Calculated properties

When a Mo_{i} center in zinc-blende ZnS (space group F-43m) is calculated with DD-RSH-CAM, the minimum Mo–S interatomic distance in charge state +3 is 2.57 angstrom, the minimum Mo–Zn interatomic distance in charge state +2 is 2.57 angstrom, the minimum Mo–Zn interatomic distance in charge state +1 is 2.54 angstrom and the minimum Mo–Zn interatomic distance in charge state 0 is 2.52 angstrom.